Within RPBE//r2SCAN+rVV10, the reaction O-H* + O-ZrCl3* → (O)2ZrCl2* + HCl (later ligand exchange; following O-H* + ZrCl4 → O-ZrCl3* + HCl; the grafted Zr is bonded to one O and one OH of the surface) on hydroxylated (101) surface of α-cristobalite SiO2, 4.9 OH nm⁻², all single silanols (1.63 nm² surface cell) (remark: r2SCAN+rVV10 missed its lab check on barriers) is found to have an activation barrier of 0.61 eV, a reverse barrier (from the adsorbed products) of 0.25 eV and an overall barrier (largest rise from any state to a later one, desorption included) of 0.61 eV.
Within HSE06-D3(BJ)//r2SCAN+rVV10, the etch step (*Ge)SiH2(OH) + HCl(g) → *GeH + SiH2Cl(OH)(g) (HCl breaking the last Si-Ge back bond) on (111) surface of germanium with every outermost atom terminated by a single hydrogen atom (1.25 nm² surface cell) (remark: r2SCAN+rVV10 missed its lab check on barriers) is found to have an activation barrier (from the adsorbed state) of 1.40 eV, a transition-state energy (relative to the separated reactants) of 1.06 eV and a reverse barrier (from the adsorbed products) of 1.84 eV.
Within r2SCAN+rVV10, the etch step (*N)3SiF + HF(g) + HF(g) → (*N)2SiF2 + *NH + HF(g) (HF breaking the Si-N back bond, with a second HF as the proton's relay) on amorphous Si3N4 surface bearing 4.3 fluorine atoms and 4.3 NH groups per square nanometer (1.16 nm² slab cell, reaction at the Si with starting bonds of 1.58 Å to F and 1.73, 1.77 and 1.80 Å to N, of which the 1.80 Å one is cleaved) (remark: this method missed its lab check on barriers; a lower path may exist; its edge-sharing tetrahedra may be unusually reactive; one patch of a glass that a learned potential made; one site of one small amorphous model; the surface is metastable, as it has a lower form) is found to have an activation barrier (from the adsorbed state) of 1.34 eV, a transition-state energy (relative to the separated reactants) of 0.15 eV and a reverse barrier (from the adsorbed products) of 2.92 eV.